Simulation summary

Formula; Symmetry; Functional; Total energy with respect to the Cm configuration with 67% unlike-atom pairs [meV/atom]
Ag2CdSnSTe3; Cc; HSE; 1.176
Cu2HgSeSiTe3; P1; r²SCAN; 19.85